Calculated properties

According to r²SCAN ΔSCF, an Al atom (bonded to 5 O at 1.76 to 2.13 Å; 4.0 Å into the amorphous Al2O3 from the electrode's outer plane) in a stack of amorphous Al2O3 sandwiched between TiN(001) electrodes (remark: atoms' shifts narrowly missed their lab check; one small model of the interface; the stack has a lower, rebuilt form; the oxide's binding energies are probably too high) has a core-level Al 2p binding energy (from the Fermi level, calibrated to one measured line) of 76.04 eV.

According to r²SCAN ΔSCF, an Al atom (bonded to 5 O at 1.82 to 2.02 Å; 4.6 Å into the amorphous Al2O3 from the electrode's outer plane) in a stack of W(110)/amorphous Al2O3/W(110) with an excess of 6.2 O atoms nm⁻² (remark: atoms' shifts narrowly missed their lab check; one small model of the interface; the stack has a lower, rebuilt form; the oxide's binding energies are probably too high) has a core-level Al 2p binding energy (from the Fermi level, calibrated to one measured line) of 76.03 eV.